Calculated properties

Calculations on an ordered monolayer of the thiol C6H5F9S (R-SH → RS* + ½ H2, R = 1H,1H,2H,2H-perfluorohexyl) on pristine Au(111) (molecules packed at 2.29 per nm², 1 to a cell) with rev-vdW-DF2 (remark: this kind of calculation missed its lab check; without the metal adatoms that real thiolates bind; such tilts were far too large; without the herringbone reconstruction) yield a chain tilt angle from the surface normal of 64 °.

Calculations on an ordered monolayer of the amine C6H7N (R-NH2 → RNH2*, R = phenyl) on unmodified ZrN (100) surface (molecules packed at 3.18 per nm², 1 to a cell) with rev-vdW-DF2 (remark: this kind of calculation missed its lab check; such tilts were far too large) yield a chain tilt angle from the surface normal of 56 °.

With rev-vdW-DF2, we obtain for an ordered monolayer of the phosphonic acid C11H25O4P (R-PO(OH)2 → RPO3H* + ½ H2, R = 11-hydroxyundecyl) on pristine Ir(111) (molecules packed at 3.93 per nm², 1 to a cell) (remark: this kind of calculation missed its lab check; such tilts were far too large) a chain tilt angle from the surface normal of 47 °.

With rev-vdW-DF2, we obtain for an ordered monolayer of the thiol C11H22S (R-SH → RS* + ½ H2, R = undec-10-enyl) on pristine Ag(111) (molecules packed at 4.63 per nm², 1 to a cell) (remark: this kind of calculation missed its lab check; without the metal adatoms that real thiolates bind; such tilts were far too large) a chain tilt angle from the surface normal of 38 °.

With rev-vdW-DF2, we obtain for an ordered monolayer of the thiol C10H5F17S (R-SH → RS* + H*, R = 1H,1H,2H,2H-perfluorodecyl, H* on a surface anion) on unmodified AlN (10-10) surface (molecules packed at 2.16 per nm², 1 to a cell) (remark: this kind of calculation missed its lab check; such tilts were far too large) a chain tilt angle from the surface normal of 57 °.

Calculations on an ordered monolayer of the phosphonic acid C4H11O3P (R-PO(OH)2 → RPO3H* + ½ H2, R = butyl) on pristine Pd(111) (molecules packed at 3.81 per nm², 1 to a cell) with rev-vdW-DF2 (remark: this kind of calculation missed its lab check; r2SCAN+rVV10's magnetism here may be an artefact; such tilts were far too large) yield a chain tilt angle from the surface normal of 61 °.

With rev-vdW-DF2, we obtain for an ordered monolayer of the carboxylic acid C13H26O2 (R-COOH → RCOO* + H*, R = dodecyl, H* on a surface anion) on bare rutile GeO2(110) (2.8 molecules per nm², 1 per cell) (remark: this kind of calculation missed its lab check; sensitive to the slab's thickness; such tilts were far too large) a chain tilt angle from the surface normal of 60 °.

With rev-vdW-DF2, we obtain for an ordered monolayer of the phosphonic acid C10H6F17O3P (R-PO(OH)2 → RPO3H* + ½ H2, R = 1H,1H,2H,2H-perfluorodecyl) on bare Cu(110) (2.79 molecules per nm², 1 per cell) (remark: this kind of calculation missed its lab check; such tilts were far too large) a chain tilt angle from the surface normal of 48 °.

Calculations on an ordered monolayer of the phosphonic acid C10H6F17O3P (R-PO(OH)2 → RPO3H* + H*, R = 1H,1H,2H,2H-perfluorodecyl, H* on a surface anion) on bare m-ZrO2(001) surface (molecules packed at 3.73 per nm², 1 to a cell) with rev-vdW-DF2 (remark: this kind of calculation missed its lab check; such tilts were far too large) yield a chain tilt angle from the surface normal of 23 °.

With rev-vdW-DF2, we obtain for an ordered monolayer of the phosphonic acid C8H19O3P (R-PO(OH)2 → RPO3H* + H*, R = octyl, H* on a surface anion) on unmodified MgO (100) surface (molecules packed at 3.79 per nm², 1 to a cell) (remark: this kind of calculation missed its lab check; such tilts were far too large) a chain tilt angle from the surface normal of 50 °.

With rev-vdW-DF2, we obtain for an ordered monolayer of the alcohol C8H18O (R-OH → RO* + ½ H2, R = octyl) on pristine Pt(111) (molecules packed at 5 per nm², 1 to a cell) (remark: this kind of calculation missed its lab check; such tilts were far too large) a chain tilt angle from the surface normal of 33 °.

Calculations on an ordered monolayer of the phosphonic acid C8H19O3P (R-PO(OH)2 → RPO3* + H2, R = octyl) on unmodified RuAl (110) surface (molecules packed at 3.99 per nm², 1 to a cell) with rev-vdW-DF2 (remark: this kind of calculation missed its lab check; r2SCAN+rVV10's magnetism here may be an artefact; such tilts were far too large) yield a chain tilt angle from the surface normal of 45 °.

With rev-vdW-DF2, we obtain for an ordered monolayer of the silanetriol C11H26O4Si (O-H* + R-Si(OH)3 → O-Si(OH)2R* + H2O, R = 11-hydroxyundecyl) on 4H-SiC (0001) bearing a single OH on each uppermost Si atom (molecules packed at 4.07 per nm², 1 to a cell) (remark: this kind of calculation missed its lab check; on the hexagonally stacked one of this polytype's two terraces; such tilts were far too large; the silanes aren't cross-linked) a chain tilt angle from the surface normal of 44 °.

With rev-vdW-DF2, we obtain for an ordered monolayer of the alkyne C12H5F17 (R-C≡CH → RCC* + ½ H2, R = 1H,1H,2H,2H-perfluorodecyl) on pristine Ni(111) (molecules packed at 2.4 per nm², 1 to a cell) (remark: this kind of calculation missed its lab check; such tilts were far too large) a chain tilt angle from the surface normal of 54 °.

Calculations on an ordered monolayer of the sulfonic acid C10H5F17O3S (R-SO3H → RSO3* + H*, R = 1H,1H,2H,2H-perfluorodecyl, H* on a surface anion) on pristine (110) surface of rutile TiO2 (molecules packed at 2.61 per nm², 1 to a cell) with rev-vdW-DF2 (remark: this kind of calculation missed its lab check; sensitive to the slab's thickness; such tilts were far too large) yield a chain tilt angle from the surface normal of 47 °.

Calculations on an ordered monolayer of the thiol C10H5F17S (R-SH → RS* + ½ H2, R = 1H,1H,2H,2H-perfluorodecyl) on bare CoSi2(111), ending in a Si-Co-Si trilayer (molecules packed at 2.73 per nm², 1 to a cell) with rev-vdW-DF2 (remark: this kind of calculation missed its lab check; such tilts were far too large) yield a chain tilt angle from the surface normal of 46 °.

With rev-vdW-DF2, we obtain for an ordered monolayer of the carboxylic acid C12H22O2 (R-COOH → RCOO* + H*, R = undec-10-enyl, H* on a surface anion) on bare m-HfO2(001) surface (molecules packed at 3.79 per nm², 1 to a cell) (remark: this kind of calculation missed its lab check; such tilts were far too large; includes a rearrangement of the surface) a chain tilt angle from the surface normal of 48 °.

Calculations on an ordered monolayer of the carboxylic acid C12H25NO2 (R-COOH → RCOO* + H*, R = 11-aminoundecyl, H* on a surface anion) on clean wurtzite ZnO(10-10) (molecules packed at 2.98 per nm², 1 to a cell) with rev-vdW-DF2 (remark: this kind of calculation missed its lab check; such tilts were far too large) yield a chain tilt angle from the surface normal of 57 °.